Formula, Theory, r(Ir–O) for the bond formed in the first product [Å], Mayer bond order (MBO) of the newly formed Ir–O bond in the first product, First product's Hirshfeld charge on iridium [e], new H–Cl bond length in the second product [Å], "H-Cl Mayer BO (bond formed, product 2)"
the gas-phase protolysis IrCl3 + HCOOH → Ir(HCOO)Cl2 + HCl, ωB97X-D3(BJ), 2.08, 1.05, 0.33, 1.28, 0.99